First-principles data

two α-In2Se3-type In2S3 layers, the upper one fourfold side down and the lower one fourfold side up, sliding from AcBbA BcCaB to AcBbA CaAbC stacking (under a vertical pressure of 4 GPa, sites lettered from the bottom, anions in capitals) was studied in r2SCAN+rVV10 (remark: not checked against measurements; a layer's own planes slip at some shifts, so it may keep its form only by symmetry), where its unit-cell parameter frozen at the single-layer value equals 3.868 angstrom, its change in the electrostatic potential discontinuity, top-side minus bottom-side vacuum equals -72.1 mV and its half the magnitude of the change in 2D out-of-plane polarization on switching equals 0.319 pC/m.

a bilayer of GaSe-type Ga2SSe (S-Ga-Ga-Se from the bottom) on HfS2 sliding from AbC AbbA to AbC BccB stacking (sites lettered from the bottom, anions in capitals, strained to a common lattice) was studied in optB86b-vdW (remark: not checked against measurements), where its unit-cell parameter equals 3.648 angstrom, its change in the electrostatic potential discontinuity, top-side minus bottom-side vacuum equals -3.2 mV and its half the magnitude of the change in 2D out-of-plane polarization on switching equals 0.014 pC/m.

a bilayer of WSiGeN4 (N-Si-N-W-N-Ge-N from the bottom) on WSi2N4 sliding from AbBcBbA BcCaCcB to AbBcBbA CaAbAaC stacking (sites lettered from the bottom, anions in capitals, strained to a common lattice) was studied in r2SCAN+rVV10 (remark: not checked against measurements), where its unit-cell parameter equals 2.919 angstrom, its equibiaxial strain in the WSi2N4 layer equals 0.82 %, its biaxial strain of the WSiGeN4 (N-Si-N-W-N-Ge-N from the bottom) layer equals -0.88 %, its size of the electrostatic potential jump across an isolated WSiGeN4 layer strained to this lattice equals 0.553 V, its change in the electrostatic potential discontinuity, top-side minus bottom-side vacuum equals -287.7 mV and its half the magnitude of the change in 2D out-of-plane polarization on switching equals 1.274 pC/m.

Within optB86b-vdW, a bilayer of CdI2-prototype PbCl2 with antiparallel layers sliding from the AbC AcB to the AbC BaC stacking (sites lettered from the bottom, anions in capitals) (remark: not checked against measurements) is found to have a unit-cell parameter frozen at the single-layer value of 4.286 angstrom, a change in the electrostatic potential discontinuity, top-side minus bottom-side vacuum of 151.8 mV, a half the magnitude of the change in 2D out-of-plane polarization on switching of 0.672 pC/m, a maximum lateral force per unit area during interlayer sliding of 356 MPa, a C11 component of the monolayer's 2D stiffness tensor of 16.9 N/m and a C12 component of the monolayer's 2D stiffness tensor of 4.4 N/m.

a parallel MoSi2N4 bilayer sliding from AbBcBbA BcCaCcB to AbBcBbA CaAbAaC stacking (under a vertical pressure of 8 GPa, sites lettered from the bottom, anions in capitals) was studied in DFT-LDA (remark: not checked against measurements), where its unit-cell parameter frozen at the single-layer value equals 2.878 angstrom, its change in the electrostatic potential discontinuity, top-side minus bottom-side vacuum equals -775.0 mV, its half the magnitude of the change in 2D out-of-plane polarization on switching equals 3.431 pC/m, its energy barrier to lateral sliding of the layers equals 38.96 meV per unit cell, its sliding energy barrier per unit area equals 5.429 meV/Å^2 and its maximum lateral force per unit area during interlayer sliding equals 1629 MPa.

the ZrSSe/ZrS2 heterobilayer (ZrSSe on top, ordered S-Zr-Se from the bottom) under interlayer sliding from AbC AcB to AbC BaC stacking (sites lettered from the bottom, anions in capitals, strained to a common lattice) was studied in r2SCAN+rVV10 (remark: not checked against measurements), where its unit-cell parameter equals 3.704 angstrom, its equibiaxial strain in the ZrS2 layer equals 0.74 %, its biaxial strain in the ZrSSe layer (S-Zr-Se from the bottom) equals -0.78 %, its size of the electrostatic potential jump across an isolated ZrSSe layer strained to this lattice equals 0.057 V, its change in the electrostatic potential discontinuity, top-side minus bottom-side vacuum equals -38.5 mV and its half the magnitude of the change in 2D out-of-plane polarization on switching equals 0.171 pC/m.

a 6L WS2 stack with AbA BcB AbA CaC BcB CaC stacking (sites lettered from the bottom, anions in capitals) was studied in rev-vdW-DF2 (remark: not checked against measurements), where its unit-cell parameter frozen at the single-layer value equals 3.170 angstrom, its Δφ (electrostatic potential in vacuum, above minus below) equals 61.1 mV and its out-of-plane 2D polarization (positive upward) equals 0.541 pC/m.

Within r2SCAN+rVV10, a bilayer of α-In2Se3-type In2Te3 (fourfold side down) on α-In2Se3-type In2Te3 (fourfold side up) sliding from AcBbA BaAcB to AcBbA CbBaC stacking (sites lettered from the bottom, anions in capitals) (remark: not checked against measurements) is found to have a unit-cell parameter frozen at the single-layer value of 4.324 angstrom, an absolute vacuum-level offset across a lone α-In2Se3-type In2Te3 layer on this lattice of 1.005 V, an interlayer binding energy (in AcBbA CbBaC stacking) of 14.96 meV/Å² and a peak interlayer shear stress (out of AcBbA CbBaC stacking) of 313 MPa.

Within r2SCAN+rVV10, bilayer WSSe along the AbA BcB → AbA CaC sliding path (bottom layer Se-W-S, top layer S-W-Se, read upward) (at -2% biaxial strain, sites lettered from the bottom, anions in capitals) (remark: not checked against measurements) is found to have an in-plane lattice parameter a constrained to the monolayer value with the stated strain applied of 3.172 angstrom, a size of the electrostatic potential jump across an isolated WSSe layer strained to this lattice of 0.736 V, a change in the electrostatic potential discontinuity, top-side minus bottom-side vacuum of 116.3 mV, a half the magnitude of the change in 2D out-of-plane polarization on switching of 0.515 pC/m, an interlayer binding energy Eb of 22.18 meV/Å^2 and an energy barrier to lateral sliding of the layers of 13.99 meV per unit cell.

Within DFT-LDA, a bilayer of GaSe-type GaInTe2 (Te-Ga-In-Te from the bottom) on GaSe-type GaInTe2 (Te-In-Ga-Te from the bottom) sliding from AbbA BaaB to AbbA CbbC stacking (sites lettered from the bottom, anions in capitals) (remark: not checked against measurements) is found to have a unit-cell parameter frozen at the single-layer value of 4.118 angstrom, a barrier to slide out of AbbA CbbC stacking of 37.34 meV per unit cell, a sliding barrier per area (out of AbbA CbbC stacking) of 2.542 meV/Å², an energy barrier to sliding out of AbbA BaaB stacking of 20.82 meV per unit cell and a peak interlayer shear stress (out of AbbA CbbC stacking) of 558 MPa.

Within r2SCAN+rVV10, a bilayer of α-In2Se3-type Al2Te3 (fourfold side down) on α-In2Se3-type Al2Te3 (fourfold side up) sliding from AcBbA BaAcB to AcBbA CbBaC stacking (sites lettered from the bottom, anions in capitals) (remark: not checked against measurements) is found to have a unit-cell parameter frozen at the single-layer value of 4.085 angstrom, an absolute vacuum-level offset across a lone α-In2Se3-type Al2Te3 layer on this lattice of 1.431 V, an interlayer binding energy (in AcBbA CbBaC stacking) of 14.67 meV/Å² and a peak interlayer shear stress (out of AcBbA CbBaC stacking) of 267 MPa.

Within DFT-LDA, a bilayer of HfSSe (Se-Hf-S from the bottom) on ZrS2 sliding from AbC AbC to AbC BcA stacking (sites lettered from the bottom, anions in capitals, strained to a common lattice) (remark: not checked against measurements) is found to have a unit-cell parameter of 3.613 angstrom, a change in the electrostatic potential discontinuity, top-side minus bottom-side vacuum of 21.5 mV, a half the magnitude of the change in 2D out-of-plane polarization on switching of 0.095 pC/m, a sliding barrier out of AbC AbC stacking of 44.03 meV per unit cell, a sliding barrier per unit area out of AbC AbC stacking of 3.896 meV/Å^2 and a ΔE_slide out of AbC BcA stacking of 0.87 meV per unit cell.

a bilayer of MoSiGeN4 (N-Ge-N-Mo-N-Si-N from the bottom) on WSi2N4 sliding from AbBcBbA BcCaCcB to AbBcBbA CaAbAaC stacking (sites lettered from the bottom, anions in capitals, strained to a common lattice) was studied in rev-vdW-DF2 (remark: not checked against measurements), where its unit-cell parameter equals 2.931 angstrom, its change in the electrostatic potential discontinuity, top-side minus bottom-side vacuum equals -218.3 mV, its half the magnitude of the change in 2D out-of-plane polarization on switching equals 0.966 pC/m and its peak interlayer shear stress (out of AbBcBbA BcCaCcB stacking) equals 546 MPa.

Within optB86b-vdW, a parallel bilayer of CdI2-type CaCl2 sliding from AbC AbC to AbC BcA stacking (sites lettered from the bottom, anions in capitals) (remark: not checked against measurements) is found to have a unit-cell parameter frozen at the single-layer value of 4.066 angstrom and a peak interlayer shear stress (out of AbC BcA stacking) of 319 MPa.

a ZrSSe (Se-Zr-S from the bottom) on SnSe2 bilayer as its top layer slides from the AbC AbC into the AbC BcA stacking (sites lettered from the bottom, anions in capitals, strained to a common lattice) was studied in DFT-LDA (remark: not checked against measurements), where its unit-cell parameter equals 3.713 angstrom, its change in the electrostatic potential discontinuity, top-side minus bottom-side vacuum equals 72.5 mV, its half the magnitude of the change in 2D out-of-plane polarization on switching equals 0.321 pC/m, its sliding barrier out of AbC AbC stacking equals 33.99 meV per unit cell, its sliding barrier per unit area out of AbC AbC stacking equals 2.848 meV/Å^2 and its ΔE_slide out of AbC BcA stacking equals 5.62 meV per unit cell.

Within r2SCAN meta-GGA, a single quintuple layer of GaInSe3 in the α-In2Se3 type with Se-Ga-Se-In-Se atomic sheets from the bottom (relaxed from a polar start, fourfold metal below and sixfold above) (remark: not checked against measurements) is found to have a unit-cell parameter of 3.938 angstrom, a vertical distance between the topmost and bottommost atoms of 6.46 angstrom, a zX,mid − (zM1 + zM2)/2 of 0.301 angstrom, an out-of-plane 2D polarization (positive upward) of -12.18 pC/m and an electric potential of the vacuum above relative to the vacuum below of -1.375 V.